r2SCAN + Boltzmann transport with a constant relaxation time run on hexagonal HfPtGa (#190), structure optimized with r2SCAN (remark: this method missed its lab check on Hall coefficients for a constant mean free path; a component's sign depends on the scattering that is assumed; so anisotropic that a polycrystal's value can lie far from the mean) finished: initial slope dρ_H/dB of the ordinary Hall resistivity for B ∥ a at 295 K (negative if electron-like) = -4.20 ×10⁻¹⁰ m³/C, ordinary Hall coefficient R0 in the low-field limit (T = 295 K, H ∥ c, negative for electrons) = 1.50 ×10⁻¹⁰ m³/C, orientationally averaged weak-field ordinary Hall coefficient at 295 K = -2.31 ×10⁻¹⁰ m³/C
RPBE//rev-vdW-DF2 run on the reaction CH2NH2* → CH2* + NH2* on Mo(321) (remark: not checked against measurements) finished: reaction energy with each species adsorbed separately = -1.03 eV
r2SCAN + SOC run on orthorhombic HfBi2 (#58), structure optimized with r2SCAN, axes chosen so that b > a > c (remark: without dispersion, so weakly bound layers or chains may lie too far apart) finished: specific Sharvin conductance, (001) plane = 0.0936 ×10¹⁵ S/m², specific Sharvin conductance, (100) plane = 0.0602 ×10¹⁵ S/m², specific Sharvin conductance, (010) plane = 0.0969 ×10¹⁵ S/m², specific Sharvin conductance, (110) plane = 0.0707 ×10¹⁵ S/m², specific Sharvin conductance, (101) plane = 0.0913 ×10¹⁵ S/m², specific Sharvin conductance, (011) plane = 0.0950 ×10¹⁵ S/m²
harmonic transition-state theory on rev-vdW-DF2 run on splitting of Al(CH3)2Br* into co-products Al(CH3)Br* and CH3* on the (110) face of tungsten (remark: this method missed its lab check on barriers; a bond is so stretched that an adsorbate may be little more than its pieces; no saddle, as the path falls straight to the products; a reactant or product has no intact minimum) finished: log10 of the reverse rate constant in s⁻¹ at 300 °C, per site at unit coverages = 8.2